Computed values

Calculations on tetragonal VAu3 [#123] with DFT (PBEsol) (remark: not the ground state; doubtful) yield a ρ_0λ averaged over transport directions of 8.115 10⁻¹⁶ Ω m², a basal-plane resistivity scaling figure of merit (ρ_0λ) of 6.851 10⁻¹⁶ Ω m², a c-axis resistivity scaling figure of merit (ρ_0λ) of 12.86 10⁻¹⁶ Ω m², a ν_H of 0.386, a longitudinal acoustic velocity (polycrystalline average) of 3.821 km/s and a polycrystalline transverse sound velocity of 1.649 km/s.
With DFT (PBEsol), we obtain for tetragonal ScIrZn2 [#139] a ρ_0λ averaged over transport directions of 12.31 10⁻¹⁶ Ω m², a basal-plane resistivity scaling figure of merit (ρ_0λ) of 10.82 10⁻¹⁶ Ω m², a c-axis resistivity scaling figure of merit (ρ_0λ) of 16.98 10⁻¹⁶ Ω m², a ν_H of 0.338, a longitudinal acoustic velocity (polycrystalline average) of 4.642 km/s and a polycrystalline transverse sound velocity of 2.298 km/s.
With DFT (PBEsol), we obtain for La2PtAu [R3m] a ρ_0λ averaged over transport directions of 23.94 10⁻¹⁶ Ω m², a basal-plane resistivity scaling figure of merit (ρ_0λ) of 21.58 10⁻¹⁶ Ω m², a c-axis resistivity scaling figure of merit (ρ_0λ) of 30.62 10⁻¹⁶ Ω m², a ν_H of 0.370, a longitudinal acoustic velocity (polycrystalline average) of 3.112 km/s and a polycrystalline transverse sound velocity of 1.415 km/s.
Calculations on cubic MoCu2 [#227] (in the unit cell of MoNi2) with DFT (PBEsol) (remark: doubtful: two programs disagree under PBEsol) yield a ρ_0λ averaged over transport directions of 8.865 10⁻¹⁶ Ω m².
Calculations on trigonal TiNbP2 [#164] (in the unit cell of TiWP2) with DFT (PBEsol) (remark: doubtful) yield a ρ_0λ averaged over transport directions of 11.41 10⁻¹⁶ Ω m².
With DFT (PBEsol), we obtain for rhombohedral SrNiCuGa [#160] a ρ_0λ averaged over transport directions of 11.29 10⁻¹⁶ Ω m², a basal-plane resistivity scaling figure of merit (ρ_0λ) of 8.570 10⁻¹⁶ Ω m², a c-axis resistivity scaling figure of merit (ρ_0λ) of 30.89 10⁻¹⁶ Ω m², a ν_H of 0.302, a longitudinal acoustic velocity (polycrystalline average) of 4.245 km/s and a polycrystalline transverse sound velocity of 2.262 km/s.
Calculations on rhombohedral Ta2GaC [#160] with DFT (PBEsol) yield a ρ_0λ averaged over transport directions of 12.59 10⁻¹⁶ Ω m², a basal-plane resistivity scaling figure of merit (ρ_0λ) of 9.339 10⁻¹⁶ Ω m², a c-axis resistivity scaling figure of merit (ρ_0λ) of 41.35 10⁻¹⁶ Ω m², a ν_H of 0.249, a longitudinal acoustic velocity (polycrystalline average) of 5.395 km/s and a polycrystalline transverse sound velocity of 3.119 km/s.
Calculations on CdIrZn2 [I-4m2] with DFT (PBEsol) yield a ρ_0λ averaged over transport directions of 12.71 10⁻¹⁶ Ω m², a basal-plane resistivity scaling figure of merit (ρ_0λ) of 12.61 10⁻¹⁶ Ω m², a c-axis resistivity scaling figure of merit (ρ_0λ) of 12.92 10⁻¹⁶ Ω m² and a ν_H of 0.392.